{"formula": "Sr3Pt3Si", "sg": "C2/m", "xc": "r2SCAN meta-GGA", "magnetic moment per atom [μ_B/atom]": 0.0}
{"formula": "Tl5NdS4", "sg": "C2/m, No. 12", "xc": "HSEsol", "remark": "4f moments left out", "magnetic moment per atom [μ_B/atom]": 0.0}
{"formula": "Ca2Ti3O8", "sg": "C2/m, No. 12", "xc": "HSE06 hybrid DFT", "magnetic moment per atom [μ_B/atom]": 0.0}
{"formula": "Tb2Co2In", "sg": "Cmmm", "xc": "r2SCAN meta-GGA", "remark": "4f moments left out", "magnetic moment per atom [μ_B/atom]": 0.0}
{"formula": "ordered Mg0.75Zn0.25O", "sg": "Pm-3m, No. 221", "xc": "r2SCAN+rVV10", "magnetic moment per atom [μ_B/atom]": 0.0}
{"formula": "LaIr2Al2", "sg": "P4/nmm, No. 129", "xc": "r2SCAN meta-GGA", "magnetic moment per atom [μ_B/atom]": 0.0}
{"formula": "Sn2Sb2Te5", "sg": "P-3m1, No. 164", "xc": "HSE06 hybrid DFT", "magnetic moment per atom [μ_B/atom]": 0.0}
{"formula": "delta-AuSn", "sg": "P63/mmc", "xc": "DFT-LDA", "magnetic moment per atom [μ_B/atom]": 0.0}